Task: estimate the rev-vdW-DF2//PBE0-D3(BJ) result for the gas-phase reaction Al(Me-amd)(C2H5)2 → Al(Me-amd)(C2H5) + C2H5 (Me-amd: N,N'-dimethylacetamidinate) (remark: not checked against measurements).
Answer: molar reaction enthalpy at 298 K 309.9 kJ mol⁻¹